Calculated properties

Al5Cu3Zn2 (Cm), +1.2% uniaxial deformation along [001] by DFT-PBEsol → mean atomic volume 14.5 A^3/atom
C7Sn (P-43m) by DFT (LDA) → incompressibility 300 GPa
Al4AsSb3 (R3m), +3% biaxial strain in the (0001) plane, other dimensions held by PBE0 → calculated band-gap energy 1.42 eV
Co3Fe5 (Im-3m) by DFT-PBEsol → D(E) averaged from about 0.2 eV below to about 0.2 eV above EF 0.492 states/eV per atom, spin polarisation near the Fermi level -34.77 %, highest spin magnetic moment among all atomic sites 2.653 Bohr magnetons
Cd6STe6Zn (Cm), +0.5% (100) biaxial strain by DFT-PBE → directionally averaged hole effective mass (harmonic mean) 0.161 m₀
O2Si (P6_222) by DFT-PBE → relative energy vs. the C2221 polymorph 9.51 meV/atom
CaHf2O6Pb (P4/mmm) by DFT-PBEsol → formation enthalpy -2.99 eV/atom
S6SnTaV, isolated sheet by DFT-r2SCAN → net spin moment 0.18 μB per atom